AuPd<sub>4</sub>Ba<sub>2</sub>Sb<sub>3</sub> (P-4m2, No. 115)
functional: DFT (r2SCAN)
near-Fermi-level density of states (DOS, window half-width ≈ 0.2 eV): 0.482 states/eV per atom

CdZnSr<sub>4</sub>Si<sub>4</sub>O<sub>2</sub>S<sub>12</sub> (P-4, No. 81), +3% [100] uniaxial strain
functional: RS-DDH
calculated lowest direct band-gap energy E<sub>dir</sub>: 5.068 eV

FeNi5Al (P4/mmm)
functional: DFT-PBEsol
remark: not the ground state
heat of formation: -0.02 eV per atom

Ni<sub>2</sub>TiLaGe<sub>2</sub> (P-3m1, No. 164)
functional: DFT (r2SCAN)
cell volume per atom: 17.3 Å³ per atom